Calculated properties

Compound & System & Functional & Smallest C-Ru-N angle [degrees] & Largest C-Ru-N angle [degrees] & Smallest C-Ru-O angle [degrees] & Largest C-Ru-O angle [degrees] & Smallest N-Ru-O angle [degrees] & Largest N-Ru-O angle [degrees] \\
\hline
gaseous Ru(NH2)(hfac)(CO)2 & name: amidodicarbonyl(hexafluoroacetylacetonato)ruthenium & ωB97X-D3(BJ) & 92 & 114 & 92 & 175 & 84 & 153 \\